{"formula": "ScInN2", "sg": "Pmn21", "xc": "r2SCAN+D3(BJ)", "mean electron effective mass [electron masses]": 0.35}
{"formula": "L12 NbRu3", "xc": "PBE+D3(BJ)", "volume [Å³ per atom]": 14.4}
{"formula": "kesterite-type MgCu2SnS4", "xc": "GLLB-SC", "hole mass (harmonic mean over directions) [m_e]": 0.447}
{"formula": "spinel trizirconium tetranitride", "xc": "LDA", "remark": "doubtful", "hole mass (harmonic mean over directions) [m_e]": 0.630}